{"compound": "α-cristobalite SiO2(101) with 4.9 single silanols per nm²", "system": "band of the umbrella of CH3 bonded to O (3 modes per cell) at the reacting site after the step Hf-O-H* + Ti(OMe)4 → Hf-O-Ti(OMe)3* + MeOH (earlier: HfCl4 binds at O-H and loses Cl as HCl, then H2O replaces the grafted group's Cl with OH, releasing HCl (three times)), 1.6 nm² cell", "method": "GGA-PBEsol", "remark": "not checked against measurements; the product may have lower forms; rough, from few k-points", "sum of the two in-plane components of the infrared intensity per cell [km/mol]": 1.9}